DFT results

* V4FeGe3 in I4/mcm: r²SCAN density of electronic states g(E) within roughly 0.4 eV on either side of the Fermi level 0.704 states/eV per atom, DOS spin polarization near E_F -3.26 %, largest local magnetic moment (spin contribution) 2.739 Bohr magnetons
* rock-salt HfC in Fm-3m: HSE12s density of electronic states g(E) within roughly 0.4 eV on either side of the Fermi level 0.103 states/eV per atom